crystal, symmetry, functional, remark, ΔEf [eV atom⁻¹]
ZrNbTi2V2Ru2, "P-4m2, #115", PET-OMat-S (machine-learned potential), -, -0.24
V2MoSe2Te4, "P3m1, #156", PET-OMat-S (machine-learned potential), doubtful: it includes the strain energy of another functional's geometry, -0.40